Calculated properties

rev-vdW-DF2 gives Ni(dmap)2 adsorbed on Al-terminated NiAl(100) (dmap: 1-dimethylamino-2-propoxide) (remark: this method missed its lab check on binding energies; a bond is so stretched that an adsorbate may be little more than its pieces) a harmonic ΔG_ads at 200 °C, 10 Pa of -4.29 eV, a harmonic ΔG_ads at 300 °C, 10 Pa of -3.99 eV and a harmonic ΔG_ads at 400 °C, 10 Pa of -3.70 eV.
RPBE//rev-vdW-DF2 gives Al(C2H5)2I adsorbed on Al/Cu-terminated η2-CuAl(001) (axes b < c < a) (remark: the same calculation in rev-vdW-DF2 missed its lab check on binding energies) a harmonic ΔG_ads at 200 °C, 10 Pa of 0.71 eV, a harmonic ΔG_ads at 300 °C, 10 Pa of 1.00 eV and a harmonic ΔG_ads at 400 °C, 10 Pa of 1.28 eV.